## MgTa₂Se₄ (space group Pnnm, orthorhombic)
r²SCAN results
compression modulus: 83 GPa

## Mo₂SSe₃ (space group Pmn2₁, orthorhombic)
rVV10 results
compression modulus: 51 GPa

## Co9Ag7 (space group P3m1)
EAM (force field) results
compression modulus: 144 GPa

## Cr₃Pd₇ (space group C2/m, monoclinic)
PBEsol results
remark: not the ground state
compression modulus: 180 GPa

## Hf₂Ta₂CN₃ (space group P-3m1, trigonal)
PBEsol results
compression modulus: 313 GPa

## PdNi₃ (space group R-3m, rhombohedral)
PET-OMat-S (machine-learned potential) results
compression modulus: 190 GPa

## Y₆Ga₂SeS₁₁ (space group Cm, monoclinic)
MACE-MPA-0 (machine-learned potential) results
compression modulus: 62 GPa

## Sn₂PtS₆ (space group C2/m, monoclinic)
rev-vdW-DF2 results
compression modulus: 41 GPa

## ScAu₃ (space group Pmmn, orthorhombic)
PET-OMat-S (machine-learned potential) results
compression modulus: 119 GPa

## Sn2GeTe2Se2 (space group C2/m)
LDA results
compression modulus: 52 GPa

## W₂Ni₃IrCo₂ (space group Pm, monoclinic)
MACE-MPA-0 (machine-learned potential) results
compression modulus: 275 GPa

## AuCuIn4 (space group P4/mmm)
SevenNet-l3i5 (machine-learned potential) results
compression modulus: 56 GPa

## LaYbSeS2 (space group Cmc21)
r²SCAN results
compression modulus: 75 GPa

## Sc₉ZrIn₂ (space group P4/mmm, tetragonal)
HSE06 results
compression modulus: 65 GPa

## MgLa₂Zn₄Si₃ (space group P-4m2, tetragonal)
HSE06 results
compression modulus: 78 GPa

## CsKMnCl₄Br₂ (space group I-4m2, tetragonal)
MACE-MPA-0 (machine-learned potential) results
compression modulus: 8 GPa

## Ba2CrNbO6 (space group Fm-3m)
r²SCAN results
remark: not the ground state
compression modulus: 173 GPa

## KLiZnTe₂ (space group I-4m2, tetragonal)
PBEsol results
compression modulus: 24 GPa

## Co3NiCu3 (space group Imm2)
EAM (force field) results
compression modulus: 140 GPa

## Mo₃W (space group Fm-3m, cubic)
EAM (force field) results
compression modulus: 300 GPa

## Ag2InBSe4 (space group I-4)
PET-OMat-S (machine-learned potential) results
compression modulus: 54 GPa

## ZnCd₅O₆ (space group P31m, trigonal)
PBEsol results
compression modulus: 110 GPa

## Ag₂TeS (space group Cmc2₁, orthorhombic)
PET-MAD-S 1.6 (machine-learned potential) results
compression modulus: 41 GPa

## HgZn₄Te₅ (space group Imm2, orthorhombic)
PBEsol results
compression modulus: 48 GPa

## Ga₂AlNAs₂ (space group P3m1, trigonal)
HSE06 results
compression modulus: 88 GPa

## TiNb₂Ru₃ (space group P4/mmm, tetragonal)
PBEsol results
compression modulus: 249 GPa

## Rb₂KTa₂NbO₉ (space group P3m1, trigonal)
r²SCAN results
compression modulus: 129 GPa

## Sr₄O₃ (space group P-43m, cubic)
r²SCAN results
compression modulus: 44 GPa

## K2MgSnTe4 (space group I-42m)
PBEsol results
compression modulus: 19 GPa

## PbCdSn₂Te₃Se (space group Pmmm, orthorhombic)
PET-OMat-S (machine-learned potential) results
compression modulus: 42 GPa

## Cd3Zn2SSe4 (space group R3m)
Stillinger-Weber (force field) results
compression modulus: 60 GPa

## NiPd₅Fe₂ (space group I4/mmm, tetragonal)
PBEsol results
compression modulus: 202 GPa